Calculated properties

1. AgBSe2 (P-1), (01-1) surface plane, Se termination above Ag, from the bulk band edges: DFT-HSE06 E_vac − E_VBM 5.41 eV
2. BaPbSi2O6 (Cmcm), (130) surface plane, 2 O (out of Si2O2) termination above O, 2 Si (out of Si2O2) and Pb, from the bulk band edges: DFT-r2SCAN E_vac − E_VBM 6.42 eV
3. SrCaSn2O6 (Pmn21), (100) surface, ending in 2 O over 2 Sn, from the bulk band edges: DFT-HSE06 E_vac − E_VBM 7.12 eV
4. C6H3B3F9K3 (P-1), (011) surface plane, F termination above F, half a layer of K, BF, H and F, from the bulk band edges: DFT-HSE06 E_vac − E_VBM 7.29 eV
5. Ca2GaRuO6 (P21/c), (10-1) surface, ending in half a plane of O over half a plane of O and O, from the bulk band edges: DFT-r2SCAN E_vac − E_VBM 6.12 eV
6. CoSi3P3 (P21), (100) surface, ending in Si over 2 P, Si and Si, from the bulk band edges: DFT-HSE06 E_vac − E_VBM 5.79 eV
7. cesium phosphide CsP7 (Pbcm), (110) surface plane, P termination above 3 P (out of 7 P), half a layer of P, 2 P, 2 P, half a layer of P, 4 P (out of 7 P) and 2 Cs, from the bulk band edges: r2SCAN+rVV10 E_vac − E_VBM 5.77 eV
8. ordered Hg0.5Zn0.5Se (Pna2_1), (110) surface plane, Hg termination above Se, from the bulk band edges: DFT-HSE06 E_vac − E_VBM 5.97 eV
9. LaMgB3O7 (Cmme), (010) surface plane, half a layer of LaO termination above BO, from the bulk band edges: DFT-r2SCAN E_vac − E_VBM 5.18 eV
10. AgGaGeSe4 (I-4), (110) surface plane, half a layer of Se termination above AgGaSe2, from the bulk band edges: DFT-HSE06 E_vac − E_VBM 7.03 eV
11. TiGe2O6 (C2/c), (110) surface plane, O termination above O and Ti, from the bulk band edges: DFT-r2SCAN E_vac − E_VBM 7.99 eV
12. SrBiO2Br (Cmcm), (010) surface plane, Br termination above Sr, from the bulk band edges: DFT-r2SCAN E_vac − E_VBM 6.44 eV